Crystal	Space group	Case	Method	Remark	Magnetization M [μ_B/atom]
tetragonal MgMnRu4Ga2	P4/mmm, tetragonal	under 5 GPa	r2SCAN+rVV10	-	0.2
MnFe2PtNi2	P4mm	-	r²SCAN	doubtful	0.0